When an ultrathin sheet of 1T-TiTe2 (4L) is calculated with GGA-PBE, the N(E) within ~0.2 eV of E_F is 0.477 states/eV per atom.

We ran HSE06@PBE on Se substituting for S in wurtzite ZnS [P63mc] (1 in 18) and found that its calculated largest gap near E_F is 3.219 eV and its calculated occupied-unoccupied gap is 3.219 eV. In experiments on undoped ZnS (2H, P63mc), the band gap is 3.91 eV (2 K, gap at Gamma).

When NbZrS2Te2 [P2/m, monoclinic] is calculated with r²SCAN+rVV10, the N(E) within ~0.2 eV of E_F is 0.517 states/eV per atom.

When Sb substituting for Se in Se [P3121] (1 in 27) is calculated with LDA, the energy of substitution is 0.00 eV.

We ran GGA-PBE on Ni [Fm-3m, cubic] and found that its unit cell dimension a is 3.517 Å, its D_calc is 8.962 g/cc, its mean distance to the closest neighbouring atom is 2.487 Å and its mean Ni–neighbor distance (12 nearest neighbors) is 2.487 Å. In experiments on Ni (Fm-3m), a = 3.52 Å and the density is 8.9 g/cm³ (fcc, 298 K).

We ran LDA on the point defect Sb_Bi (site 3 of 4) in Bi4Se3Te3 [Cm, monoclinic] (1 of 12 replaced) and found that its calculated occupied-unoccupied gap is 0.113 eV.

We ran LDA on Fe3Au5 intermetallic [P2/m, monoclinic] and found that its maximum local spin moment is 2.734 μB.

When the point defect O_N (site 2 of 4) in Si2GeN4 [P21/m, monoclinic] (1 of 16 replaced) is calculated with SevenNet-0 (machine-learned potential), the energy of substitution is -1.17 eV.

We ran PET-OMat-S (machine-learned potential) on the (110) surface of L10 CoNi [P4/mmm, tetragonal] (8.6 Å slab) and found that its γ_surf is 2.50 J/m².

We ran GGA-PBEsol on GaAlB2N4 [P3m1, trigonal] and found that its unit cell dimension a is 2.862 Å and its length of lattice vector c is 9.453 Å.

We ran TPSS on an ultrathin sheet of zirconium tin sulfide (ZrSnS4) [P2/m, monoclinic] (2L) and found that its electron affinity (EA) is 6.35 eV.

We ran PBE0@PBE on a slab cut parallel to the (110) plane of indium antimonide (InSb) (≈9 Å thick, Sb → As substitution at the outermost Sb sites) and found that its calculated direct band gap is 1.790 eV.

We ran r²SCAN on the point defect Nb_Mo⁰ in NbMo2 intermetallic [P-3m1, trigonal] (supercell size: 27 atoms, chemical potential limit: Nb-rich) and found that its E_f is -0.24 eV.

When the (100) surface of niobium vanadium oxide (NbVO5) [Pmn21, orthorhombic] (5.6 Å slab) is calculated with r²SCAN, the electron affinity (EA) is 5.14 eV.

We ran vdW-DF-C09 on an ultrathin sheet of In2SeS [P3m1, trigonal] (1L) (remark: doubtful) and found that its electron affinity (EA) is 4.42 eV.

When scandium indium nitride (Sc2InN3) [C2/m, monoclinic] is calculated with GGA-PBEsol, the unit cell dimension a is 10.56 Å, the b is 3.221 Å and the length of lattice vector c is 9.077 Å.

When manganese zinc fluoride (Mn3ZnF8) [P2/m, monoclinic] is calculated with GGA-PBEsol, the magnetic moment per atom is 1.25 μB per atom.

We ran GGA-PBEsol on the (001) surface of Ti2Cu intermetallic [I4/mmm, tetragonal] (5.3 Å slab) and found that its γ_surf is 2.76 J/m².

We ran r²SCAN on the point defect S_N in B1 InN (1 of 16 replaced) and found that its N(E) within ~0.4 eV of E_F is 0.055 states/eV per atom.

When the point defect C_N in gamma-Si3N4 [Fd-3m, cubic] (3.12% C doping) is calculated with LDA, the total spin magnetic moment of the cell is 1 μB and the maximum local spin moment is 0.160 μB.

When a sheet of PdPtCl4 is calculated with GGA-PBEsol, the E_f is -0.47 eV/atom.

We ran Vashishta (force field) on the (001) surface of alpha-cristobalite SiO2 [P41212, tetragonal] (10.7 Å slab) and found that its γ_surf is 0.32 J/m². Experiment gives SiO2 (amorphous) a mean surface energy of 0.27 J/m² (surface enthalpy).

We ran r²SCAN on CoNiPt6Si8 [Cm] and found that its E_f is -0.65 eV/atom.

When an ultrathin sheet of PAsO4 [Pnma, orthorhombic] (1L) is calculated with r²SCAN+D3(BJ), the ionization potential (IP) is 9.13 eV.